Q: What does HSE06 hybrid DFT give for Ca3MgAg2 (space group P4/mmm)?
A: The DOS within ~0.2 eV of EF is 0.643 states/eV per atom.